With PBE0-D3(BJ), we obtain for the gas-phase reaction Nb(NtBu)(NEt2)3 + NH3 → Nb(NtBu)(NH2)(NEt2)2 + HNEt2 a magnitude of the transition state's imaginary frequency of 1270 cm-1, a N-H distance in the transition state (breaking bond) of 1.280 Å, a Nb-N distance in the transition state (breaking bond) of 2.316 Å, a N-H distance in the transition state (forming bond) of 1.301 Å and a Nb-N distance in the transition state (forming bond) of 2.290 Å.